Crystal; Space group; experiment; Theory; Result
Ca2ZnP2; P21/c; -; HSE; theoretical band gap 1.94 eV
face-centered cubic Kr; -; -; r²SCAN+rVV10; formation energy -0.14 eV/atom
Gd2GeO5; C2/c; Gd2GeO5 (P21/c): refractive index = 1.941; r²SCAN shifted to the HSE06 gap; "refractive index at 589 nm (along b) 1.87; refractive index at 589 nm (at 58° from a) 1.89; refractive index at 589 nm (at 27° from c) 1.90"
Sb2CNS3F11; P-1; -; r²SCAN+rVV10; formation energy -1.75 eV/atom